First-principles data

hexagonal Cu₁₅Pd in P6̄m2 by DFT (PBEsol) -> formation enthalpy 0.0 eV atom⁻¹
trigonal Cu₃Ni₆PdSn₂ in P3̄m1 by r2SCAN meta-GGA -> formation enthalpy 0.0 eV atom⁻¹
triclinic Ag₂GeP₆Si₂Sn in P1, P1 chemical order, 43% hetero-pairs by DFT (PBEsol) -> formation enthalpy -0.1 eV atom⁻¹
trigonal PSb₂Sc₄Si in P3̄m1 by r2SCAN meta-GGA -> formation enthalpy -1.1 eV atom⁻¹
tetragonal AgAlCoTi in I4̄m2 by PET-OMat-S (machine-learned potential) -> formation enthalpy -0.1 eV atom⁻¹
CaFeGe2 in Cmcm by r2SCAN meta-GGA -> formation enthalpy -0.3 eV atom⁻¹
monoclinic Br₄PbRb₂ in C2/m by r2SCAN meta-GGA -> formation enthalpy -1.7 eV atom⁻¹
rhombohedral Hf₃O₁₀Si₂ in R3̄m by r2SCAN meta-GGA -> formation enthalpy -2.9 eV atom⁻¹
triclinic C₂₂H₁₅F₂O₆P in P1 by r2SCAN+D3(BJ) -> formation enthalpy -0.4 eV atom⁻¹
monoclinic CeCu₂K₂S₄ in C2/m by PET-OMat-S (machine-learned potential) -> formation enthalpy -1.2 eV atom⁻¹
SbBSe in R-3m by MACE-MPA-0 (machine-learned potential) (remark: doubtful: it includes the strain energy of another functional's geometry) -> formation enthalpy 0.5 eV atom⁻¹
CdSn3O4 in I4mm by RPA@r2SCAN -> formation enthalpy -1.3 eV atom⁻¹
orthorhombic Al₇AsN₃P₃ in Imm2 by SOGGA (remark: doubtful: it includes the strain energy of another functional's geometry) -> formation enthalpy -0.6 eV atom⁻¹
LaAlGeN2O2 in P3m1 by r2SCAN meta-GGA -> formation enthalpy -1.3 eV atom⁻¹
tetragonal Pb₂Se₄SnZn in P4/mmm by DFT (PBEsol) -> formation enthalpy -0.4 eV atom⁻¹
triclinic C₁₂H₁₂F₁₂ in P1̄ by r2SCAN+rVV10 -> formation enthalpy -0.9 eV atom⁻¹
tetragonal Mn₃Ni in P4̄m2 by MACE-MPA-0 (machine-learned potential) -> formation enthalpy -0.1 eV atom⁻¹
trigonal HfMo₂N₄Zr in P3m1 by DFT-LDA (remark: doubtful: it includes the strain energy of another functional's geometry) -> formation enthalpy -1.2 eV atom⁻¹
KNi2Se2 in I4/mmm by SevenNet-l3i5 (machine-learned potential) -> formation enthalpy -0.5 eV atom⁻¹
orthorhombic As₃Ga₅In₃Sb₅ in Pmm2 by DFT-LDA (remark: doubtful: it includes the strain energy of another functional's geometry) -> formation enthalpy -0.1 eV atom⁻¹
tetragonal ClFeMoS₄ in P4/nmm by HSE06 hybrid DFT (remark: doubtful: it includes the strain energy of another functional's geometry) -> formation enthalpy -0.3 eV atom⁻¹
orthorhombic CuSc₃ in Cmcm by DFT (PBEsol) -> formation enthalpy -0.1 eV atom⁻¹
rhombohedral ordered In₀.₆Al₀.₄As in R3m by r2SCAN meta-GGA -> formation enthalpy -0.5 eV atom⁻¹
monoclinic Ag₂HgS₂SiTe₂ in C2 by TPSS (remark: doubtful: it includes the strain energy of another functional's geometry) -> formation enthalpy -0.2 eV atom⁻¹